Within PBEsol on HSE06 geometries, aluminum replacing zinc next to copper replacing zinc in wurtzite ZnO (charge +1, spin 1/2, about Cs symmetry, nucleus: Zn with 4 O at 1.97 to 1.99 Å, 3.18 Å from the atom with the most spin, mean of 2 alike) (remark: the isotropic part lacks core polarization) is found to have an isotropic hyperfine coupling constant of ⁶⁷Zn of -2.15 MHz and a Zn-67 anisotropic HFCC A_dip (A∥ = A_iso + 2A_dip) of -0.49 MHz.